Crystal  Space group  Method  Remark  Energy of mixing from CaAu5Ga2 and CaAu5Ge2 in the Immm structure [meV/atom]
CaAu5GaGe  Imm2  HSE06  doubtful: it includes the strain energy of another functional's geometry  1.253